| compound | case | theory | remark | binding energy offset of the zinc 2p3/2 photoemission peak from the substrate's own peak [eV] | initial-state contribution to the Zn 2p3/2 core-level shift relative to the substrate peak [eV] | final-state contribution to the Zn 2p3/2 core-level shift relative to the substrate peak [eV] |
|---|---|---|---|---|---|---|
| fluorinated ZnO(101̄0) surface of wurtzite, 11.9 F per nm² | surface Zn atom (bonded to 2 F and 3 O; 1.3 Å below the adsorbate-free surface's top heavy atom) beside reacted XeF2 (split into FXe (on O) and F (on Zn)), coverage 0.75 per nm² | r2SCAN ΔSCF on r2SCAN+rVV10 geometries | its lab check passed, but had no case like this; the surface is metastable, as it has a lower form; other products may be lower | 0.53 | -0.17 | 0.70 |